Simulation summary

A substitutional Au impurity at the Ga site (AuGa) in ZnGaInO4 [No. 10] (Ga and Zn ordered in rows, charge +1, spin 1/2, about Cs symmetry, nucleus: O with 1 Ga at 1.85 Å, 1 Au at 1.99 Å and 1 Zn at 2.04 Å, 3.42 Å from the atom with the most spin, mean of 2 alike) was studied in r2SCAN on HSE06 geometries, where its atomic spin population (Voronoi partitioning) equals 0.054 electrons.
Within DD-PBE0 on HSE06 geometries, the Zr interstitial (Zr(i)) in Si (charge +2, spin 1, about C3v symmetry, nucleus: Si with 4 Si at 2.35 to 2.53 Å and 1 Zr at 2.79 Å, 2.79 Å from the atom with the most spin, mean of 3 alike) is found to have an atomic spin population (Voronoi partitioning) of 0.076 electrons.
Within DD-PBE0 on HSE06 geometries, a Ti–vacancy defect pair (TiHf–VO) in monoclinic HfO2 (charge -2, spin 1, on the O site with 4 Hf at a mean 2.20 Å, about C1 symmetry, nucleus: Ti with 6 O at 2.13 to 2.29 Å, part of the defect and with the most spin) is found to have an atomic spin population (Voronoi partitioning) of 1.593 electrons.
Within HSE06, an Al–N defect pair (AlSi–NO) in α-quartz SiO2 [No. 154] (charge +1, spin 1/2, about C1 symmetry, nucleus: Si with 3 O at 1.59 to 1.63 Å and 1 N at 1.82 Å, 1.82 Å from the atom with the most spin) is found to have an atomic spin population (Voronoi partitioning) of 0.008 electrons, a N_s↑ − N_s↓ in the atom's PAW sphere of -0.002 electrons, a site-projected net spin of p character (PAW sphere) of -0.004 electrons and an integrated d spin density inside the atomic PAW sphere of 0.004 electrons.
Within r2SCAN on HSE06 geometries, C on O's site next to a vacancy of O in alpha-Al2O3 [R-3c] (charge +1, spin 1/2, about C1 symmetry, nucleus: C with 4 Al at 1.87 to 2.08 Å, part of the defect and with the most spin) is found to have an atomic spin population (Voronoi partitioning) of 0.754 electrons.
An Al–H defect pair (Al(Si)–H(i)) in β-Si3N4 (charge -1, spin 1/2, about Cs symmetry, nucleus: N with 2 Si at 1.70 Å and 1 Al at 1.84 Å, 2.37 Å from the atom with the most spin) was studied in r2SCAN on HSE06 geometries (remark: this charge is never the stable one), where its atomic spin population (Voronoi partitioning) equals 0.070 electrons.
A vacancy of O in hexagonal La2O3 [P-3m1] (charge -2, spin 1, on the O site with 4 La at a mean 2.39 Å, about C3v symmetry, nucleus: La with 6 O at 2.42 to 2.81 Å, with the most spin) was studied in r2SCAN on HSE06 geometries, where its atomic spin population (Voronoi partitioning) equals 0.461 electrons.
P on Ge's site next to a vacancy of Si in zinc-blende SiGe [F-43m] (an ordered alloy, charge 0, spin 1/2, about Cs symmetry, nucleus: Ge with 3 Si at 2.40 Å, with the most spin) was studied in r2SCAN on HSE06 geometries, where its atomic spin population (Voronoi partitioning) equals 0.417 electrons.
Fe on Ga's site next to interstitial H in wurtzite GaN [P63mc] (charge +1, spin 5/2, about C3v symmetry, nucleus: Ga with 4 N at 1.90 to 2.01 Å and 1 Fe at 2.65 Å, 2.65 Å from the atom with the most spin, mean of 3 alike) was studied in HSE06, where its atomic spin population (Voronoi partitioning) equals 0.001 electrons, its site-projected net spin of p character (PAW sphere) equals -0.004 electrons and its integrated d spin density inside the atomic PAW sphere equals 0.007 electrons.
Within DD-PBE0 on HSE06 geometries, F on O's site next to a vacancy of N in Si2N2O [Cmc21] (charge -1, spin 1/2, about C1 symmetry, nucleus: Si with 1 F at 1.68 Å, 2 N at 1.82 Å and 1 Si at 2.51 Å, with the most spin) is found to have an atomic spin population (Voronoi partitioning) of 0.298 electrons.
Within HSE06, a substitutional Mn impurity at the Si site (MnSi) in 4H-SiC [No. 186] (4H polytype, charge -2, spin 5/2, on the hexagonal site of Si, about C3v symmetry, nucleus: Mn with 4 C at 2.06 to 2.07 Å, part of the defect and with the most spin) is found to have an atomic spin population (Voronoi partitioning) of 4.362 electrons, a N_s↑ − N_s↓ in the atom's PAW sphere of 0.031 electrons, a site-projected net spin of p character (PAW sphere) of 0.101 electrons and an integrated d spin density inside the atomic PAW sphere of 4.026 electrons.
Within r2SCAN on HSE06 geometries, a substitutional F impurity at the O site (FO) in hafnon (HfSiO4) (charge 0, spin 1/2, about Cs symmetry, nucleus: F with 2 Hf at 2.09 to 2.24 Å and 1 O at 2.39 Å, part of the defect, 2.56 Å from the atom with the most spin) (remark: this charge is never the stable one) is found to have an atomic spin population (Voronoi partitioning) of 0.000 electrons.